Simulation summary

We ran MACE-MPA-0 (machine-learned potential) on the (010) surface plane of gallium orthoniobate (GaNbO₄) (Cmmm) (6.7 Å slab) and found that its surface energy is 0.2 J/m2. We ran PBE on the (001) surface plane of Mo1 Si6 W2 (Fmmm) (13.7 Å slab) and found that its density of states within about 0.2 eV of the Fermi energy is 0.434 states/eV per atom. When the (101̄0) surface plane of C3 Ta2 Zr1 (P3̄m1) (5.5 Å slab) is calculated with PBEsol, the work function Φ is 4.6 eV. We ran PET-OMAD-S+D3(BJ) (machine-learned potential) on As1 Br3 Cl2 Mg4 (P6̄2m) and found that its enthalpy of formation is -1.4 eV atom⁻¹. When the (001) surface plane of hafnium titanate (HfTiO₄) (P2₁) (10.1 Å slab) is calculated with PBE (remark: doubtful: it includes the strain energy of another functional's geometry), the surface energy is 2.5 J/m2. When Si5GeN8 (I-4) is calculated with PET-OMat-S+D3(BJ) (machine-learned potential), the polycrystalline transverse sound velocity is 6.127 km/s and the θD from elastic constants is 944.0 K. We ran PBEsol+D3(BJ) on La8 O8 S1 Se2 Te1 (C2/m) (remark: doubtful: it includes the strain energy of another functional's geometry) and found that its E_mix (ref. La₄O₄SSe and La₄O₄TeSe, both P2/m) is 11.03 meV per atom. When Na4PdPtAs4 (C2/m) is calculated with PBEsol (remark: doubtful: it includes the strain energy of another functional's geometry), the E_mix (ref. Na₂PdAs₂ and Na₂PtAs₂, both Cmcm) is 3.436 meV per atom. When the (110) surface of β-LiAl (Fd-3m) (6.7 Å film) is calculated with LDA, the work function Φ is 4.2 eV. We ran PBEsol on the point defect Ge_P (site 2 of 3) in As3 Ga5 In1 P3 (Pm) (1 in every 6 substituted) and found that its ΔE_sub is 1.3 eV. We ran SevenNet-l3i5 (machine-learned potential) on O8 Si1 Sn2 Ti1 (P3m1) and found that its volume per atom is 25 Å³ per atom. When the (11-20) surface of Mg3P2 (P-3m1) (8.3 Å film) is calculated with PBEsol, the surface energy is 0.9 J/m2.